DFT results

Co diffusion along the coincident-site Cu(111)/Si₃N₄(0001) heterointerface (β-Si₃N₄), 9:1 coincidence cell, rotation angle 0°, Si₃N₄ strained by -0.3% and -0.3% by RPBE (remark: the same calculation in r2SCAN missed its lab check; an idealized interface) => migration barrier of the pair of substitutional Co and a vacancy on Cu sites (along [-101]) 1.38 eV, migration barrier of the pair of substitutional Co and a vacancy on Cu sites (along [1-21]) 1.38 eV, migration barrier of the Co interstitial or interstitialcy (along [-101]) 1.70 eV, migration barrier of the Co interstitial or interstitialcy (along [1-21]) 1.70 eV